First-principles data

Within r²SCAN+rVV10, As substituting for Te (site 2 of 3) in MoTe2 (P-6m2) (16.7% As) is found to have a lattice parameter along the a axis of 3.538 Å, a unit-cell parameter c of 20.77 Å, a mean dopant-site bond length (CN = 3) of 2.497 Å and an atomic volume change ΔΩ/Ω0 of -5.765 %.
Al3PAs2 (Cmc21, #36) was studied in PBEsol, where its frequency of the lowest Γ-point optical mode (negative values denote imaginary frequencies) equals 73.85 1/cm.